decomposition of Si2Cl6* to SiCl2SiCl3* + Cl* over silicon-terminated TaSi2(10-12) with preadsorbed fluorine (15.7 atoms/nm²), 1.53 nm² cell / RPBE//rev-vdW-DF2 (remark: the layer has a lower arrangement that the search missed; the barrier may be far too high, as the path may not begin at the reactant's lowest pose; the surface itself rearranges; counts from the reactant's rearranged layer; the top may be too high, as its layer is in a higher form than the reactant's; the search may have missed a lower arrangement of the layer; may include a further rebuilding of the surface; no saddle was found on the path) / maximum energy along the proposed reaction path, relative to the gas-phase reactant: 2.90 eV / highest energy along the proposed pathway minus the clean-surface value, both relative to the gas phase: 1.75 eV